Computed values

Experiment gives YBi (Fm-3m) a = 6.256 Å (NaCl type). We ran RPBE on rock-salt YBi [Fm-3m] (remark: without dispersion, so weakly bound layers or chains may lie too far apart) and found that its lattice constant a is 6.395 Å.